Computed values

DFT (PBEsol) run on SrGeF (space group R-3m), +4.5% shear strain between [1-100] and [11-20] finished: conduction-band effective mass = 0.07 m₀
PBEsol+D3(BJ) run on AlPTe₂Se₂ (space group P1, No. 1) finished: conduction-band effective mass = 0.64 m₀
rev-vdW-DF2 run on Ga2B2N3As (space group Imm2) finished: conduction-band effective mass = 0.94 m₀
DFT (r2SCAN) run on Tl5HF4 (space group C2/m) (remark: doubtful) finished: conduction-band effective mass = 0.46 m₀
DFT (PBEsol) run on KZnCoH6 (space group P312) finished: conduction-band effective mass = 1.27 m₀
DFT (r2SCAN) run on RbHg2ScTe4 (space group I222), +2.25% shear strain between [010] and [100] finished: conduction-band effective mass = 0.59 m₀
DFT (r2SCAN) run on SrAl₂S₄ (space group I422, No. 97) finished: conduction-band effective mass = 0.59 m₀
DFT (PBEsol) run on Pb₃O₄ (space group Pbam, No. 55), uniaxially strained by +0.5% along [100] finished: conduction-band effective mass = 0.56 m₀
LAK run on NaSrHfNbO₆ (space group F4̄3m, No. 216) finished: conduction-band effective mass = 0.57 m₀
OFR2 run on CO₂-III, under 8 GPa pressure finished: conduction-band effective mass = 1.19 m₀
hybrid DFT (HSE06) run on N-Nb₂O₅, -3.6% (001) biaxial strain, out-of-plane dimension fixed finished: conduction-band effective mass = 0.79 m₀; vs experimental value: Nb2O5 (α): electron mass 4 m_e (oxygen-deficient, n-type, Seebeck effect)
DFT (r2SCAN) run on KAlZr₂O₆ (space group Pmmm, No. 47) finished: conduction-band effective mass = 0.65 m₀
DFT (r2SCAN) run on layered LiCrO₂ (space group R3̄m, No. 166) (remark: not the ground state) finished: conduction-band effective mass = 1.18 m₀
mBJ run on ordered AlP₀.₅As₀.₅ (space group Pmn2₁, No. 31), uniaxially strained by +1.2% along [010] finished: conduction-band effective mass = 0.35 m₀
hybrid DFT (HSE06) run on BaSrCa₂Te₈ (space group P422, No. 89) finished: conduction-band effective mass = 0.38 m₀
MGGAC run on Ag₂HgSiSeTe₃ (space group P1, No. 1) finished: conduction-band effective mass = 0.28 m₀
rVV10 run on C₈H₁₈As₂O₄ (space group C2/m, No. 12), under 1 GPa pressure finished: conduction-band effective mass = 4.11 m₀
DFT (r2SCAN) run on CoPS (space group Pca2₁, No. 29) finished: conduction-band effective mass = 2.23 m₀
optB88-vdW run on RbKCdTe (space group F4̄3m, No. 216) finished: conduction-band effective mass = 0.36 m₀
HSE06+D3 run on CFN (space group Imm2, No. 44), under 1 GPa pressure finished: conduction-band effective mass = 0.77 m₀
DFT (PBEsol) run on CsNa₂Cl₃ (space group P3̄m1, No. 164) finished: conduction-band effective mass = 0.41 m₀
DFT (PBEsol) run on h-WO₃ (space group P6/mmm, No. 191), +1.12% [11̄00]/[0001] shear strain finished: conduction-band effective mass = 0.24 m₀; vs experimental value: unstrained WO3 (P21/c): electron mass 0.9 m_e (298 K, approximate value)
WC run on HfZr₂GeS₈ (space group C222, No. 21) (remark: doubtful: the gap is so narrow that the bands may be inverted) finished: conduction-band effective mass = 0.38 m₀
hybrid DFT (HSE06) run on CaAu₂SiSe₄ (space group I222, No. 23) finished: conduction-band effective mass = 0.28 m₀